Computed values

gaseous Si(NEt2)(OMe)3, name: (diethylamino)trimethoxysilane
functional: binary-encounter-Bethe (BEB) theory on Hartree-Fock orbitals with an ωB97M-V threshold
remark: not checked against measurements
electron-impact ionisation rate coefficient for Maxwellian electrons at kT = 2 eV: 4.9e-16 m³/s
electron-impact ionisation rate coefficient for Maxwellian electrons at kT = 3 eV: 3.9e-15 m³/s
electron-impact ionisation rate coefficient for Maxwellian electrons at kT = 5 eV: 2.8e-14 m³/s
electron-impact ionisation rate coefficient for Maxwellian electrons at kT = 10 eV: 1.6e-13 m³/s

gaseous GeH(GeH3), name: (germyl)hydridogermanium
functional: binary-encounter-Bethe (BEB) theory on Hartree-Fock orbitals with an ωB97M-V threshold
remark: not checked against measurements
electron-impact ionisation rate coefficient for Maxwellian electrons at kT = 2 eV: 6e-16 m³/s
electron-impact ionisation rate coefficient for Maxwellian electrons at kT = 3 eV: 3.9e-15 m³/s
electron-impact ionisation rate coefficient for Maxwellian electrons at kT = 5 eV: 2e-14 m³/s
electron-impact ionisation rate coefficient for Maxwellian electrons at kT = 10 eV: 8.6e-14 m³/s

gaseous ZrCl3(NEtMe), name: trichloro(ethylmethylamido)zirconium
functional: binary-encounter-Bethe (BEB) theory on Hartree-Fock orbitals with an ωB97M-V threshold
remark: not checked against measurements; Hartree-Fock's electronic state may differ from DFT's
electron-impact ionisation rate coefficient for Maxwellian electrons at kT = 2 eV: 3.8e-16 m³/s
electron-impact ionisation rate coefficient for Maxwellian electrons at kT = 3 eV: 3.5e-15 m³/s
electron-impact ionisation rate coefficient for Maxwellian electrons at kT = 5 eV: 2.6e-14 m³/s
electron-impact ionisation rate coefficient for Maxwellian electrons at kT = 10 eV: 1.5e-13 m³/s

gaseous ZrCl(NH2)3, name: triamidochlorozirconium
functional: binary-encounter-Bethe (BEB) theory on Hartree-Fock orbitals with an ωB97M-V threshold
remark: not checked against measurements; Hartree-Fock's electronic state may differ from DFT's
electron-impact ionisation rate coefficient for Maxwellian electrons at kT = 2 eV: 3.5e-16 m³/s
electron-impact ionisation rate coefficient for Maxwellian electrons at kT = 3 eV: 3e-15 m³/s
electron-impact ionisation rate coefficient for Maxwellian electrons at kT = 5 eV: 2e-14 m³/s
electron-impact ionisation rate coefficient for Maxwellian electrons at kT = 10 eV: 1e-13 m³/s

gaseous ZnCl2(C2H4), name: dichloro(ethylene)zinc
functional: binary-encounter-Bethe (BEB) theory on Hartree-Fock orbitals with an ωB97M-V threshold
remark: not checked against measurements
electron-impact ionisation rate coefficient for Maxwellian electrons at kT = 2 eV: 2.3e-16 m³/s
electron-impact ionisation rate coefficient for Maxwellian electrons at kT = 3 eV: 2.3e-15 m³/s
electron-impact ionisation rate coefficient for Maxwellian electrons at kT = 5 eV: 1.7e-14 m³/s
electron-impact ionisation rate coefficient for Maxwellian electrons at kT = 10 eV: 9.1e-14 m³/s

gaseous PH2Ph, name: phenylphosphine
functional: binary-encounter-Bethe (BEB) theory on Hartree-Fock orbitals with an ωB97M-V threshold
remark: not checked against measurements
electron-impact ionisation rate coefficient for Maxwellian electrons at kT = 2 eV: 6.2e-16 m³/s
electron-impact ionisation rate coefficient for Maxwellian electrons at kT = 3 eV: 4.4e-15 m³/s
electron-impact ionisation rate coefficient for Maxwellian electrons at kT = 5 eV: 2.5e-14 m³/s
electron-impact ionisation rate coefficient for Maxwellian electrons at kT = 10 eV: 1.2e-13 m³/s

gaseous Hf(CH2tBu)Cl3, name: trichloro(neopentyl)hafnium
functional: binary-encounter-Bethe (BEB) theory on Hartree-Fock orbitals with an ωB97M-V threshold
remark: not checked against measurements; Hartree-Fock's electronic state may differ from DFT's
electron-impact ionisation rate coefficient for Maxwellian electrons at kT = 2 eV: 3.5e-16 m³/s
electron-impact ionisation rate coefficient for Maxwellian electrons at kT = 3 eV: 3.6e-15 m³/s
electron-impact ionisation rate coefficient for Maxwellian electrons at kT = 5 eV: 2.8e-14 m³/s
electron-impact ionisation rate coefficient for Maxwellian electrons at kT = 10 eV: 1.6e-13 m³/s

gaseous SiH3(NHMe), name: (methylamino)silane
functional: binary-encounter-Bethe (BEB) theory on Hartree-Fock orbitals with an ωB97M-V threshold
remark: not checked against measurements
electron-impact ionisation rate coefficient for Maxwellian electrons at kT = 2 eV: 2.5e-16 m³/s
electron-impact ionisation rate coefficient for Maxwellian electrons at kT = 3 eV: 1.9e-15 m³/s
electron-impact ionisation rate coefficient for Maxwellian electrons at kT = 5 eV: 1.2e-14 m³/s
electron-impact ionisation rate coefficient for Maxwellian electrons at kT = 10 eV: 6.5e-14 m³/s

gaseous BCl(OH), name: chloro(hydroxo)boron
functional: binary-encounter-Bethe (BEB) theory on Hartree-Fock orbitals with an ωB97M-V threshold
remark: not checked against measurements
electron-impact ionisation rate coefficient for Maxwellian electrons at kT = 2 eV: 2e-16 m³/s
electron-impact ionisation rate coefficient for Maxwellian electrons at kT = 3 eV: 1.4e-15 m³/s
electron-impact ionisation rate coefficient for Maxwellian electrons at kT = 5 eV: 8.5e-15 m³/s
electron-impact ionisation rate coefficient for Maxwellian electrons at kT = 10 eV: 4.4e-14 m³/s

gaseous BMeEt, name: ethyl(methyl)boron
functional: binary-encounter-Bethe (BEB) theory on Hartree-Fock orbitals with an ωB97M-V threshold
remark: not checked against measurements
electron-impact ionisation rate coefficient for Maxwellian electrons at kT = 2 eV: 5.8e-16 m³/s
electron-impact ionisation rate coefficient for Maxwellian electrons at kT = 3 eV: 3.1e-15 m³/s
electron-impact ionisation rate coefficient for Maxwellian electrons at kT = 5 eV: 1.6e-14 m³/s
electron-impact ionisation rate coefficient for Maxwellian electrons at kT = 10 eV: 7.7e-14 m³/s

gaseous MeCH=NH, name: ethanimine
functional: binary-encounter-Bethe (BEB) theory on Hartree-Fock orbitals with an ωB97M-V threshold
remark: not checked against measurements
electron-impact ionisation rate coefficient for Maxwellian electrons at kT = 2 eV: 1.3e-16 m³/s
electron-impact ionisation rate coefficient for Maxwellian electrons at kT = 3 eV: 1.2e-15 m³/s
electron-impact ionisation rate coefficient for Maxwellian electrons at kT = 5 eV: 8.1e-15 m³/s
electron-impact ionisation rate coefficient for Maxwellian electrons at kT = 10 eV: 4.5e-14 m³/s

gaseous XeF2, name: xenon difluoride
functional: binary-encounter-Bethe (BEB) theory on Hartree-Fock orbitals with an ωB97M-V threshold
remark: not checked against measurements
electron-impact ionisation rate coefficient for Maxwellian electrons at kT = 2 eV: 4.8e-17 m³/s
electron-impact ionisation rate coefficient for Maxwellian electrons at kT = 3 eV: 5.6e-16 m³/s
electron-impact ionisation rate coefficient for Maxwellian electrons at kT = 5 eV: 4.9e-15 m³/s
electron-impact ionisation rate coefficient for Maxwellian electrons at kT = 10 eV: 3.2e-14 m³/s

gaseous Al(SiMe3)Cl2, name: dichloro(trimethylsilyl)aluminium
functional: binary-encounter-Bethe (BEB) theory on Hartree-Fock orbitals with an ωB97M-V threshold
remark: not checked against measurements
electron-impact ionisation rate coefficient for Maxwellian electrons at kT = 2 eV: 4.3e-16 m³/s
electron-impact ionisation rate coefficient for Maxwellian electrons at kT = 3 eV: 3.8e-15 m³/s
electron-impact ionisation rate coefficient for Maxwellian electrons at kT = 5 eV: 2.6e-14 m³/s
electron-impact ionisation rate coefficient for Maxwellian electrons at kT = 10 eV: 1.4e-13 m³/s

gaseous IrBr(CO), name: bromo(carbonyl)iridium
functional: binary-encounter-Bethe (BEB) theory on Hartree-Fock orbitals with an ωB97M-V threshold
remark: not checked against measurements; Hartree-Fock's electronic state may differ from DFT's
electron-impact ionisation rate coefficient for Maxwellian electrons at kT = 2 eV: 4.1e-16 m³/s
electron-impact ionisation rate coefficient for Maxwellian electrons at kT = 3 eV: 3.1e-15 m³/s
electron-impact ionisation rate coefficient for Maxwellian electrons at kT = 5 eV: 1.9e-14 m³/s
electron-impact ionisation rate coefficient for Maxwellian electrons at kT = 10 eV: 9e-14 m³/s

gaseous SiH2(NHtBu)2, name: bis(tert-butylamino)silane (BTBAS)
functional: binary-encounter-Bethe (BEB) theory on Hartree-Fock orbitals with an ωB97M-V threshold
remark: not checked against measurements
electron-impact ionisation rate coefficient for Maxwellian electrons at kT = 2 eV: 5.6e-16 m³/s
electron-impact ionisation rate coefficient for Maxwellian electrons at kT = 3 eV: 4.7e-15 m³/s
electron-impact ionisation rate coefficient for Maxwellian electrons at kT = 5 eV: 3.3e-14 m³/s
electron-impact ionisation rate coefficient for Maxwellian electrons at kT = 10 eV: 1.8e-13 m³/s

gaseous C6F5, name: pentafluorophenyl radical
functional: binary-encounter-Bethe (BEB) theory on Hartree-Fock orbitals with an ωB97M-V threshold
remark: not checked against measurements; its ionization threshold is unsure
electron-impact ionisation rate coefficient for Maxwellian electrons at kT = 2 eV: 1.6e-16 m³/s
electron-impact ionisation rate coefficient for Maxwellian electrons at kT = 3 eV: 1.3e-15 m³/s
electron-impact ionisation rate coefficient for Maxwellian electrons at kT = 5 eV: 9.5e-15 m³/s
electron-impact ionisation rate coefficient for Maxwellian electrons at kT = 10 eV: 5.9e-14 m³/s

gaseous TeHMe, name: hydrido(methyl)tellurium
functional: binary-encounter-Bethe (BEB) theory on Hartree-Fock orbitals with an ωB97M-V threshold
remark: not checked against measurements
electron-impact ionisation rate coefficient for Maxwellian electrons at kT = 2 eV: 6.6e-16 m³/s
electron-impact ionisation rate coefficient for Maxwellian electrons at kT = 3 eV: 3.9e-15 m³/s
electron-impact ionisation rate coefficient for Maxwellian electrons at kT = 5 eV: 1.9e-14 m³/s
electron-impact ionisation rate coefficient for Maxwellian electrons at kT = 10 eV: 7.9e-14 m³/s

gaseous Be(OH), name: hydroxoberyllium
functional: binary-encounter-Bethe (BEB) theory on Hartree-Fock orbitals with an ωB97M-V threshold
remark: not checked against measurements
electron-impact ionisation rate coefficient for Maxwellian electrons at kT = 2 eV: 3e-16 m³/s
electron-impact ionisation rate coefficient for Maxwellian electrons at kT = 3 eV: 1.7e-15 m³/s
electron-impact ionisation rate coefficient for Maxwellian electrons at kT = 5 eV: 7.8e-15 m³/s
electron-impact ionisation rate coefficient for Maxwellian electrons at kT = 10 eV: 3.2e-14 m³/s

gaseous Fe(C6H6), name: (benzene)iron
functional: binary-encounter-Bethe (BEB) theory on Hartree-Fock orbitals with an ωB97M-V threshold
remark: not checked against measurements; Hartree-Fock's electronic state may differ from DFT's; spin-contaminated
electron-impact ionisation rate coefficient for Maxwellian electrons at kT = 2 eV: 2e-15 m³/s
electron-impact ionisation rate coefficient for Maxwellian electrons at kT = 3 eV: 8.4e-15 m³/s
electron-impact ionisation rate coefficient for Maxwellian electrons at kT = 5 eV: 3.5e-14 m³/s
electron-impact ionisation rate coefficient for Maxwellian electrons at kT = 10 eV: 1.4e-13 m³/s

gaseous BaI2, name: barium diiodide
functional: binary-encounter-Bethe (BEB) theory on Hartree-Fock orbitals with an ωB97M-V threshold
remark: not checked against measurements; too low, as an outer core shell is left out
electron-impact ionisation rate coefficient for Maxwellian electrons at kT = 2 eV: 2e-15 m³/s
electron-impact ionisation rate coefficient for Maxwellian electrons at kT = 3 eV: 1.1e-14 m³/s
electron-impact ionisation rate coefficient for Maxwellian electrons at kT = 5 eV: 5.2e-14 m³/s
electron-impact ionisation rate coefficient for Maxwellian electrons at kT = 10 eV: 1.9e-13 m³/s

gaseous OsCp2, name: bis(cyclopentadienyl)osmium
functional: binary-encounter-Bethe (BEB) theory on Hartree-Fock orbitals with an ωB97M-V threshold
remark: not checked against measurements; Hartree-Fock's electronic state may differ from DFT's
electron-impact ionisation rate coefficient for Maxwellian electrons at kT = 2 eV: 2.3e-15 m³/s
electron-impact ionisation rate coefficient for Maxwellian electrons at kT = 3 eV: 1.2e-14 m³/s
electron-impact ionisation rate coefficient for Maxwellian electrons at kT = 5 eV: 5.6e-14 m³/s
electron-impact ionisation rate coefficient for Maxwellian electrons at kT = 10 eV: 2.3e-13 m³/s

gaseous CuF, name: copper monofluoride
functional: binary-encounter-Bethe (BEB) theory on Hartree-Fock orbitals with an ωB97M-V threshold
remark: not checked against measurements; its ionization threshold is unsure; Hartree-Fock's electronic state may differ from DFT's
electron-impact ionisation rate coefficient for Maxwellian electrons at kT = 2 eV: 4.8e-17 m³/s
electron-impact ionisation rate coefficient for Maxwellian electrons at kT = 3 eV: 4.8e-16 m³/s
electron-impact ionisation rate coefficient for Maxwellian electrons at kT = 5 eV: 3.7e-15 m³/s
electron-impact ionisation rate coefficient for Maxwellian electrons at kT = 10 eV: 2.2e-14 m³/s

gaseous BBr2(SH), name: dibromo(sulfanyl)borane
functional: binary-encounter-Bethe (BEB) theory on Hartree-Fock orbitals with an ωB97M-V threshold
remark: not checked against measurements
electron-impact ionisation rate coefficient for Maxwellian electrons at kT = 2 eV: 3.2e-16 m³/s
electron-impact ionisation rate coefficient for Maxwellian electrons at kT = 3 eV: 2.9e-15 m³/s
electron-impact ionisation rate coefficient for Maxwellian electrons at kT = 5 eV: 1.9e-14 m³/s
electron-impact ionisation rate coefficient for Maxwellian electrons at kT = 10 eV: 9.8e-14 m³/s

gaseous SiCl3(NEtMe), name: trichloro(ethylmethylamino)silane
functional: binary-encounter-Bethe (BEB) theory on Hartree-Fock orbitals with an ωB97M-V threshold
remark: not checked against measurements
electron-impact ionisation rate coefficient for Maxwellian electrons at kT = 2 eV: 3.5e-16 m³/s
electron-impact ionisation rate coefficient for Maxwellian electrons at kT = 3 eV: 3.2e-15 m³/s
electron-impact ionisation rate coefficient for Maxwellian electrons at kT = 5 eV: 2.3e-14 m³/s
electron-impact ionisation rate coefficient for Maxwellian electrons at kT = 10 eV: 1.3e-13 m³/s

gaseous Ni(CO)3(py), name: tricarbonyl(pyridine)nickel
functional: binary-encounter-Bethe (BEB) theory on Hartree-Fock orbitals with an ωB97M-V threshold
remark: not checked against measurements; its ionization threshold is unsure; Hartree-Fock's electronic state may differ from DFT's
electron-impact ionisation rate coefficient for Maxwellian electrons at kT = 2 eV: 7.3e-16 m³/s
electron-impact ionisation rate coefficient for Maxwellian electrons at kT = 3 eV: 4.3e-15 m³/s
electron-impact ionisation rate coefficient for Maxwellian electrons at kT = 5 eV: 2.4e-14 m³/s
electron-impact ionisation rate coefficient for Maxwellian electrons at kT = 10 eV: 1.3e-13 m³/s

gaseous InCl2(NH3), name: amminedichloroindium
functional: binary-encounter-Bethe (BEB) theory on Hartree-Fock orbitals with an ωB97M-V threshold
remark: not checked against measurements
electron-impact ionisation rate coefficient for Maxwellian electrons at kT = 2 eV: 4.8e-16 m³/s
electron-impact ionisation rate coefficient for Maxwellian electrons at kT = 3 eV: 3.4e-15 m³/s
electron-impact ionisation rate coefficient for Maxwellian electrons at kT = 5 eV: 2e-14 m³/s
electron-impact ionisation rate coefficient for Maxwellian electrons at kT = 10 eV: 9.8e-14 m³/s

gaseous Ti(NH2)4, name: tetraamidotitanium
functional: binary-encounter-Bethe (BEB) theory on Hartree-Fock orbitals with an ωB97M-V threshold
remark: not checked against measurements; Hartree-Fock's electronic state may differ from DFT's
electron-impact ionisation rate coefficient for Maxwellian electrons at kT = 2 eV: 5.4e-16 m³/s
electron-impact ionisation rate coefficient for Maxwellian electrons at kT = 3 eV: 3.7e-15 m³/s
electron-impact ionisation rate coefficient for Maxwellian electrons at kT = 5 eV: 2.1e-14 m³/s
electron-impact ionisation rate coefficient for Maxwellian electrons at kT = 10 eV: 1e-13 m³/s

gaseous Si(GeH3)F3, name: trifluoro(germyl)silane
functional: binary-encounter-Bethe (BEB) theory on Hartree-Fock orbitals with an ωB97M-V threshold
remark: not checked against measurements
electron-impact ionisation rate coefficient for Maxwellian electrons at kT = 2 eV: 8.3e-17 m³/s
electron-impact ionisation rate coefficient for Maxwellian electrons at kT = 3 eV: 9.2e-16 m³/s
electron-impact ionisation rate coefficient for Maxwellian electrons at kT = 5 eV: 7.6e-15 m³/s
electron-impact ionisation rate coefficient for Maxwellian electrons at kT = 10 eV: 4.8e-14 m³/s

gaseous Zr(SiH3)(OMe)3, name: trimethoxo(silyl)zirconium
functional: binary-encounter-Bethe (BEB) theory on Hartree-Fock orbitals with an ωB97M-V threshold
remark: not checked against measurements; Hartree-Fock's electronic state may differ from DFT's
electron-impact ionisation rate coefficient for Maxwellian electrons at kT = 2 eV: 6.5e-16 m³/s
electron-impact ionisation rate coefficient for Maxwellian electrons at kT = 3 eV: 4.6e-15 m³/s
electron-impact ionisation rate coefficient for Maxwellian electrons at kT = 5 eV: 2.8e-14 m³/s
electron-impact ionisation rate coefficient for Maxwellian electrons at kT = 10 eV: 1.4e-13 m³/s

gaseous TiCp(NMe2)3, name: (cyclopentadienyl)tris(dimethylamido)titanium
functional: binary-encounter-Bethe (BEB) theory on Hartree-Fock orbitals with an ωB97M-V threshold
remark: not checked against measurements; Hartree-Fock's electronic state may differ from DFT's
electron-impact ionisation rate coefficient for Maxwellian electrons at kT = 2 eV: 1.6e-15 m³/s
electron-impact ionisation rate coefficient for Maxwellian electrons at kT = 3 eV: 9.6e-15 m³/s
electron-impact ionisation rate coefficient for Maxwellian electrons at kT = 5 eV: 5.3e-14 m³/s
electron-impact ionisation rate coefficient for Maxwellian electrons at kT = 10 eV: 2.6e-13 m³/s

gaseous GaH2, name: gallium dihydride
functional: binary-encounter-Bethe (BEB) theory on Hartree-Fock orbitals with an ωB97M-V threshold
remark: not checked against measurements
electron-impact ionisation rate coefficient for Maxwellian electrons at kT = 2 eV: 3.8e-16 m³/s
electron-impact ionisation rate coefficient for Maxwellian electrons at kT = 3 eV: 2.1e-15 m³/s
electron-impact ionisation rate coefficient for Maxwellian electrons at kT = 5 eV: 1e-14 m³/s
electron-impact ionisation rate coefficient for Maxwellian electrons at kT = 10 eV: 4e-14 m³/s

gaseous AsH(vinyl), name: hydrido(vinyl)arsenic
functional: binary-encounter-Bethe (BEB) theory on Hartree-Fock orbitals with an ωB97M-V threshold
remark: not checked against measurements
electron-impact ionisation rate coefficient for Maxwellian electrons at kT = 2 eV: 4.7e-16 m³/s
electron-impact ionisation rate coefficient for Maxwellian electrons at kT = 3 eV: 3.1e-15 m³/s
electron-impact ionisation rate coefficient for Maxwellian electrons at kT = 5 eV: 1.7e-14 m³/s
electron-impact ionisation rate coefficient for Maxwellian electrons at kT = 10 eV: 7.4e-14 m³/s